DFT results

transition-state theory on optB88-vdW//r2SCAN+rVV10 (no better than guessing on published processes) predicts that the initial uptake of tris(dimethylamino)silane with no inhibitor on clean ruthenium (0001) versus OH-terminated amorphous SiO2 (4.1 OH/nm²) (precursor supplied at 10 Pa) (remark: r2SCAN+rVV10 missed its lab check on sticking probabilities; first steps on ideal surfaces, not a film's selectivity; one patch of a glass that a learned potential made; the slab has a lower form; this approach missed its lab check on selectivity; uptake on Ru(0001) may be too high) has a log10 of the uptake rate ratio of Ru(0001) to SiO2 at 150 °C of 0.2, a log10 of the uptake rate ratio of Ru(0001) to SiO2 at 250 °C of 1.2 and a log10 of the uptake rate ratio of Ru(0001) to SiO2 at 350 °C of 2.2.